| Formula | Space group | Method | Spread of the superconducting gap over the Fermi surface in r2SCAN, with any correction for spin-orbit coupling [%] | London penetration depth without defects in r2SCAN, with any correction for spin-orbit coupling [nm] | Coherence length without defects in r2SCAN, with any correction for spin-orbit coupling [nm] | Product of λ and the phonons' mean square energy in r2SCAN, with any correction for spin-orbit coupling [meV²] | Logarithmic mean energy of the phonons that couple in r2SCAN, with any correction for spin-orbit coupling [meV] | Thermodynamic critical field at 0 K [mT] |
|---|---|---|---|---|---|---|---|---|
| La2Ni2Cd3 | Cmmm | DFT (r2SCAN) | 42 | 59 | 204 | 68 | 7.8 | 21 |